Task: estimate the GGA-PBEsol result for V<sub>2</sub>GaC in #160.
Answer: electronic density of states near the Fermi level (within about 0.4 eV) 0.530 states/eV per atom

Q: What does HSE12 give for SrLaNiO<sub>4</sub>(1 0 0) in #107 (7.6 Å thick) (remark: doubtful: this k-mesh is coarse for a metal)?
A: The WF is 3.9 eV.

Experimentally, Mg3N2 (cubic, Ia-3) has a formation enthalpy of -461.5 kJ/mol (298 K).
Task: estimate the r²SCAN result for Mg<sub>3</sub>N<sub>2</sub> (magnesium nitride) in #194.
Answer: heat of formation -0.9 eV per atom

Q: What does PBEsol+DMFT give for FePt<sub>2</sub>Ga(1 0 0) in #139 (7.8 Å thick)?
A: The maximum PM-phase persistent d-shell moment is 2.853 Bohr magnetons and the maximum instantaneous local moment of a d shell is 2.958 Bohr magnetons.